PBE run on EuCd2P2 (P-3m1) finished: Eu spin moment = 6.75 μ_B
vdW-DF-cx run on orthorhombic EuF3 finished: Eu spin moment = 5.94 μ_B
PBE run on KEuPSe4 (P21/m, no. 11) finished: Eu spin moment = 6.75 μ_B
vdW-DF2 run on EuB6 (europium boride) (Pm-3m, no. 221) finished: Eu spin moment = 6.71 μ_B
HSE06+D3 run on filled skutterudite EuRu4Sb12 finished: Eu spin moment = 6.96 μ_B
LAK run on rock-salt EuSe (Fm-3m) finished: Eu spin moment = 6.88 μ_B; vs lab value: ordered moment = 6.96 μB (NaCl type, for Eu, extrapolated to 0 K)
BLYP run on EuOs4Sb12 (europium osmium antimonide) (Im-3, no. 204) finished: Eu spin moment = 6.84 μ_B, Os spin moment = 0.08 μ_B